Simulation summary

* clean (110)-oriented NiAl surface, intact adsorbed acetone, coverage 1.08 per nm²: r2SCAN on r2SCAN+rVV10 geometries adsorbate-modified work function 4.28 eV
* tetragonal (P42/nmc) ZrO2 with Y on 12.5% of the cation sites, Ce on 6.25% of the cation sites and compensating vacancies on 3.12% of the O sites, stress-free, one quasi-random Zr26Y4Ce2O62 cell: DFT-PBEsol min(apc, bpc, cpc) 5.127 Å, intermediate pseudocubic lattice parameter 5.143 Å, longest pseudocubic lattice parameter 5.159 Å
* cassiterite (SnO2), vanadium dopant on a Sn site: DFT (r2SCAN) net atomic charge of V from Bader analysis, defect charge state +1 2.43 e, net atomic charge of V from Bader analysis, defect charge state 0 2.25 e
* gaseous Hf(OEt), name: ethoxohafnium: binary-encounter-Bethe (BEB) theory on Hartree-Fock orbitals with an ωB97M-V threshold (remark: not checked against measurements; its ionization threshold is unsure; Hartree-Fock's electronic state may differ from DFT's) total cross section for ionization by electron impact at 8 eV 1.04 Å², total cross section for ionization by electron impact at 10 eV 2.46 Å², total cross section for ionization by electron impact at 12 eV 3.56 Å², total cross section for ionization by electron impact at 15 eV 5.10 Å², total cross section for ionization by electron impact at 20 eV 7.55 Å², total cross section for ionization by electron impact at 30 eV 10.6 Å²